First-principles data

- trigonal Cu$_{3}$AsP (P-3m1): r²SCAN+rVV10 energy above the convex hull of competing phases 12 meV/atom
- tetragonal Cr$_{5}$CoGa$_{3}$ intermetallic (I4mm): r2SCAN meta-GGA energy above the convex hull of competing phases 36 meV/atom, density of states at the Fermi level 0.35 per eV per atom
- BaPbAc2Ni2Ru2O12 (R-3): r2SCAN meta-GGA energy above the convex hull of competing phases -14 meV/atom
- rhombohedral Co$_{2}$FeSbO$_{6}$ (R3): r²SCAN+U energy above the convex hull of competing phases 16 meV/atom
- cubic Th$_{2}$SbTe (Fm-3m): r²SCAN+rVV10 (remark: with spin-orbit coupling) energy above the convex hull of competing phases 43 meV/atom
- Mg2TaO4 (P1): r2SCAN meta-GGA energy above the convex hull of competing phases 86 meV/atom, E$_{coh}$ 6.16 eV atom⁻¹
- monoclinic Zr$_{2}$PtSb$_{4}$ (zirconium platinum antimonide) (P2$_{1}$/m): r²SCAN+rVV10 energy above the convex hull of competing phases 98 meV/atom, density of states at the Fermi level 0.42 per eV per atom
- cubic RuCuZn$_{2}$ intermetallic (Fm-3m): r2SCAN meta-GGA energy above the convex hull of competing phases 85 meV/atom, density of states at the Fermi level 0.25 per eV per atom
- monoclinic LiAgZr$_{2}$N$_{2}$S$_{2}$ (Pm): r2SCAN meta-GGA energy above the convex hull of competing phases 64 meV/atom
- monoclinic HfTaMoSe$_{6}$ (hafnium tantalum molybdenum selenide) (C2): r²SCAN+rVV10 energy above the convex hull of competing phases 27 meV/atom
- tetragonal WIr$_{12}$In$_{3}$B$_{2}$ (tungsten iridium indium boride) (P-4m2): r2SCAN meta-GGA (remark: with spin-orbit coupling) energy above the convex hull of competing phases 33 meV/atom
- monoclinic Tl$_{2}$RaGeTe$_{4}$ (P2$_{1}$/c): r2SCAN meta-GGA energy above the convex hull of competing phases 8 meV/atom, E$_{coh}$ 3.02 eV atom⁻¹
- NbCuAu3As3 (Cm): r²SCAN+rVV10 energy above the convex hull of competing phases 44 meV/atom
- monoclinic CdZn$_{2}$TeSe$_{2}$ (Cc): r²SCAN+rVV10 energy above the convex hull of competing phases 51 meV/atom, E$_{coh}$ 2.77 eV atom⁻¹
- Mn3Si (Pm-3m): r2SCAN meta-GGA energy above the convex hull of competing phases 51 meV/atom, density of states at the Fermi level 0.45 per eV per atom
- hexagonal MgS (magnesium sulfide) (P6$_{3}$/m): r2SCAN meta-GGA energy above the convex hull of competing phases 236 meV/atom